{"formula": "the reaction 3 MoO2Br2(g) + 8 NH3(g) → MoN(s) + 2 MoOBr3(g) + 8 H2(g) + 7/2 N2(g) + 4 H2O(g)", "xc": "optB88-vdW//rev-vdW-DF2", "remark": "this method missed its lab check, putting depositions too far uphill", "reaction energy from total electronic energies [eV]": 5.90, "Gibbs free energy of reaction at 200 °C and 1 bar partial pressure of each gas [eV]": 0.36, "Gibbs free energy of reaction at 300 °C and 1 bar partial pressure of each gas [eV]": -0.44, "Gibbs free energy of reaction at 400 °C and 1 bar partial pressure of each gas [eV]": -1.26}
{"formula": "the reactant complex of the gas-phase abstraction Cu(Me-amd) + Cl → Cu(CH3NC(CH3)NCH2) + HCl", "case": "doublet; Me-amd: N,N'-dimethylacetamidinate", "xc": "ωB97X-D3(BJ)", "scissile C–H bond distance [angstrom]": 1.10, "C-H MBO (bond broken on reaction)": 0.96, "Cl-H internuclear distance for the bond formed in going from reactants to products [angstrom]": 4.56, "Cl–H Mayer BO (bond made in the reaction)": 0.00}
{"formula": "OsSi (osmium monosilicide)", "sg": "#221", "case": "self-supporting film (orientation (111), thickness 0.42 nm), 5-atomic-layer slab, Si termination on both surfaces, 300 K, current ∥ [10-1]", "xc": "RPBE on rescaled r2SCAN geometries", "remark": "not checked against measurements", "Sharvin conductance per unit width [G₀/nm]": 4.69, "ballistic conductance normalised to cross-sectional area [×10¹⁵ S/m²]": 0.848, "ballistic G/A as a fraction of the bulk value": 1.77, "fraction of bulk conductivity at the same constant scattering time": 0.971}
{"formula": "ZnO (zinc oxide)", "case": "defect pair of Cu at the Zn position and Sn at the Zn position, charge +2, spin 1/2, about C1 symmetry, nucleus: O with 1 Cu at 1.90 Å and 3 Zn at 1.97 to 2.00 Å, 1.9 Å from the atom with the most spin", "xc": "DD-PBE0 on HSE06 geometries", "isotropic ¹⁷O hyperfine constant A_iso [MHz]": -9.12, "uniaxial hyperfine constant b of the oxygen-17 nucleus (A∥ = a + 2b) [MHz]": -10.2, "quadrupolar coupling constant χ of oxygen-17 [MHz]": -1.02, "spin density integrated over the atom's Voronoi cell [electrons]": 0.054}
{"formula": "C_O with added H near the a-Al2O3/a-In3GaZn2O8 interface", "case": "0.3 Å into the a-Al2O3 from interface 1", "xc": "TASK", "remark": "one site in one model; one charge is only metastable; the passivant doesn't stay bonded at the defect; includes a wider rearrangement of the stack; an unsure charge correction; the same calculation in HSE06 missed its lab check", "E(+5/+4) − E_V, with E_V of amorphous In3GaZn2O8 [eV]": 3.19}
{"formula": "Ta2C (tantalum hemicarbide)", "sg": "#164", "case": "Pt at the Ta position, Δμ_i ≤ 0 and vacancy E_f ≥ 0 as the only bounds on the rich limits, no limits from other compounds", "xc": "r2SCAN", "remark": "not checked against measurements", "heat of solution of bulk platinum at the Ta-rich limit [eV]": 2.39, "heat of solution of bulk platinum at the C-rich limit [eV]": 1.29}
{"formula": "CdTe (cadmium telluride)", "case": "Ti in an interstitial position", "xc": "r2SCAN+rVV10 with HSE06 band edges", "remark": "a lower state may be missing; spin-orbit coupling matters here, and is left out; less sure for a partly filled d or f shell; a charge may not be stable; an unsure finite-size correction", "(3+/2+) triple donor level above the valence band [eV]": 0.22, "(3+/2+) triple donor level below the conduction band [eV]": 1.36}
{"formula": "a-Si2N2O slab carrying 1.7 NH2, 3.4 OH and 3.4 NH per nm² of surface", "case": "etch step (*NH)2(*O)Si(OH) + H2O(g) + H2O(g) → (*NH)2Si(OH)2 + *OH + H2O(g) (H2O breaking the Si-O back bond, with a second H2O as the proton's relay), at the Si atom initially bonded to two O (1.62, 1.66 Å) and two N (1.70, 1.73 Å), 1.66 Å bond cleaved, 1.18 nm² surface cell", "xc": "transition-state theory on HSE06-D3(BJ)//r2SCAN+rVV10", "remark": "r2SCAN+rVV10 missed its lab check on barriers; its edge-sharing tetrahedra may be unusually reactive; one patch of a glass that a learned potential made; one site of one small amorphous model; the surface is metastable, as it has a lower form", "base-10 logarithm of the first-order rate constant in s⁻¹ for reaction of the adsorbed reactant at 25 °C": -28.3, "base-10 logarithm of the first-order rate constant in s⁻¹ for reaction of the adsorbed reactant at 250 °C": -11.2, "base-10 logarithm of the first-order rate constant in s⁻¹ for reaction of the adsorbed reactant at 600 °C": -2.1}